DFT results

Task: estimate the HSE06 result for the PbSnSSe(010) surface (space group #8) (8.5 Å film).
Answer: electron affinity 3.95 eV

Q: What does PBEsol give for the (100) surface of Cu2MnSiS4 (space group I-42m) (5.3 Å film)?
A: The electron affinity is 4.26 eV.

Q: What does rVV10 give for a two-dimensional structure of Mo₂S₂SeTe (space group #6) (2 layers) (remark: doubtful)?
A: The electron affinity is 3.95 eV.

Task: estimate the PBEsol+D3(BJ) result for the InGaAsSb(110) surface (space group #17) (4.3 Å film).
Answer: electron affinity 3.65 eV

Q: What does HSE06@PBE give for the Ga₄AlAs₅(100) surface (space group #44) (4.0 Å film)?
A: The electron affinity is 3.38 eV.

Q: What does optB88-vdW give for the CdHg₂S₃(100) surface (space group #119) (8.3 Å film)?
A: The electron affinity is 4.75 eV.

Task: estimate the HISS result for the (001) surface of ReCr2O6 (space group P42/mnm) (9.0 Å film).
Answer: electron affinity 3.48 eV

Task: estimate the PBEsol result for a neutral Te_In center in a sheet of AuInTe₂ (32-atom cell).
Answer: electron affinity 4.43 eV

Task: estimate the HSE06 result for the (001) surface of KMnCl3 (space group P21/m) (8.0 Å film) (remark: not the ground state).
Answer: electron affinity 1.97 eV

Q: What does r²SCAN give for the (110) surface of CdSnSb2 (space group I-42d) (4.6 Å film)?
A: The electron affinity is 4.26 eV.

Q: What does rVV10 give for a two-dimensional structure of ZrF₄ (zirconium fluoride) (space group #68) (1 layer)?
A: The electron affinity is 4.49 eV.

Q: What does r²SCAN+SOC give for the (001) surface of Ra2PdO3 (space group Immm) (6.7 Å film)?
A: The electron affinity is 1.75 eV.

Q: What does rVV10 give for a two-dimensional structure of In₂Ga₆Se₇S (space group #8) (2 layers) (remark: doubtful)?
A: The electron affinity is 4.64 eV.

Q: What does r²SCAN give for the (10-10) surface of HgZnO2 (space group R-3m) (5.5 Å film)?
A: The electron affinity is 4.99 eV.

Task: estimate the r²SCAN result for the CsPb₂Cl₅(100) surface (space group #71) (10.8 Å film).
Answer: electron affinity 2.80 eV

Q: What does HSE06 give for a (110) slab of CdGeN₂ (cadmium germanium nitride) (space group #122) (3.5 Å film)?
A: The electron affinity is 3.66 eV.